ZrNiGe (space group P6₃mc) was studied in PBEsol, where its K_0 equals 157 GPa.

Within MS-PBEl, a neutral O interstitial in Y2ZnMnO6 (space group C2/m) (40-atom cell, from the pure elements) (remark: doubtful: it includes the strain energy of another functional's geometry) is found to have an energy of formation of 3.23 eV.

A (100) film of VWRu (about 8 Å thick, with Fe for the outermost Ru) was studied in PBEsol, where its work function Φ equals 3.96 eV.

O incorporated on the N sublattice (ON) (4-fold site) in Li₄Ca₃Si₂N₆ (space group C2/m) (substitution level 1/12) was studied in r2SCAN, where its ΔE_sub equals -0.64 eV.

Neutral interstitial Cu (Cuᵢ) in Mg₂Cd₂ZnTe₅ (space group Cm) (40-atom host supercell, chemical potentials taken from the elemental phases) was studied in optB88-vdW (remark: doubtful: it includes the strain energy of another functional's geometry), where its energy of formation equals 2.20 eV.

CoAu₅(101) surface (space group P4/mmm) (t_film = 11.1 Å) was studied in HSE06, where its work function Φ equals 4.89 eV.

Within r2SCAN+SOC, Sc₂Pt₄AlGe(010) surface (space group Amm2) (t_film = 5.3 Å) (remark: doubtful: it includes the strain energy of another functional's geometry) is found to have a surface energy per unit area of 1.80 J/m2.

Within PBEsol, neutral Sr on the Ba site (SrBa) in Ba₄SrCa₃ (space group P4/mmm) (32-atom simulation cell) is found to have a mean density of states in a window of roughly ±0.4 eV centred on E_F of 1.511 states/eV per atom.

Within PBEsol, Mg₂MnNi₃(101̄0) surface (space group P6₃/mmc) (t_film = 12.7 Å) is found to have a surface energy per unit area of 1.73 J/m2.

Within r2SCAN+SOC, V₃PtN (space group Pm3̄m) is found to have a mean density of states in a window of roughly ±0.4 eV centred on E_F of 0.914 states/eV per atom.

Ca₂Zn₃(100) surface (space group P4/mbm) (t_film = 7.0 Å) was studied in r2SCAN, where its surface energy per unit area equals 0.64 J/m2.

A neutral Pd vacancy (VPd) (next to 7 Ag, 1 Mg and 4 Pd) in MgPd₆Ag₅ (space group C2/m) (36-atom host supercell, chemical potentials taken from the elemental phases) was studied in PBEsol, where its energy of formation equals 1.27 eV.

Within HSE06, Mg incorporated on the Sc sublattice (MgSc) (site 2 of 2) in Sc₂PbZrO₆ (space group R3) (substitution level 1/8) is found to have a calculated widest band gap in the vicinity of the Fermi level of 4.193 eV and a calculated ε(lowest unoccupied) − ε(highest occupied) of 0.000 eV.

InGa₅As₅Sb (space group Pm) was studied in r2SCAN, where its lattice parameter along the a axis equals 7.133 Å, its cell length b equals 4.119 Å and its lattice constant c equals 10.08 Å.

Pb₂CdSnTe₄(110) surface (space group P4mm) (t_film = 12.6 Å) was studied in r2SCAN, where its IP equals 4.34 eV.

YNi₄ZnSn₂(112̄0) surface (space group R3̄m) (t_film = 8.4 Å) was studied in GAM, where its mean density of states in a window of roughly ±0.2 eV centred on E_F equals 0.716 states/eV per atom.

Neutral Mg on the Sc site (MgSc) (site 1 of 2) in MgSc₂GeO₆ (space group R3) (40-atom simulation cell) was studied in WC, where its total magnetic moment per cell equals 1 μ_B and its maximum site-projected spin moment equals 0.117 μ_B.

A sheet of TiSnPtSe6 (space group P312) (4 layers) was studied in vdW-DF3-opt2, where its IP equals 5.89 eV.

Within r2SCAN, Al incorporated on the Si sublattice (AlSi) (site 5 of 5) in W₃Si₅C₈ (space group Cm) (substitution level 1/10) is found to have a lattice parameter along the a axis of 19.93 Å, a cell length b of 3.217 Å, a lattice constant c of 5.837 Å, a ⟨d_NN⟩ (dopant site, 4-fold coordination) of 1.954 Å and a volumetric strain based on volume per atom of 0.996 %.

Within r2SCAN, VPd3 (space group Pm-3m) is found to have a mean density of states in a window of roughly ±0.4 eV centred on E_F of 0.902 states/eV per atom, a spin polarisation near the Fermi level of 54.11 % and a maximum site-projected spin moment of 1.773 μ_B.

SrSnS₂(010) surface (space group P2₁/m) (t_film = 4.1 Å) was studied in PBEsol+D3(BJ) (remark: doubtful: it includes the strain energy of another functional's geometry), where its surface energy per unit area equals 0.77 J/m2.

Within PBEsol, Co₂Ni₈Zn (space group C2/m) is found to have a K_0 of 220 GPa.

Rb₂AuCuTe₂(010) surface (space group C2/m) (t_film = 8.1 Å) was studied in HSE06, where its mean nearest-neighbour distance equals 2.803 Å, its film thickness (nucleus to nucleus) equals 5.807 Å and its separation of the closest pair of atoms equals 2.461 Å.

Within HSE06, the (101) surface of YB4 (space group P4/mbm) (3.5 Å film) is found to have a mean density of states in a window of roughly ±0.2 eV centred on E_F of 0.304 states/eV per atom.